Computed values

Q: What does GGA-PBEsol give for HfIn3N4 (Pm-3m)?
A: The softest optical mode frequency at q = 0 (negative if unstable) is 103.0 cm-1.

Task: estimate the PBE+U result for NbVSe5 (Pmn21).
Answer: atomic volume 29.0 A^3/atom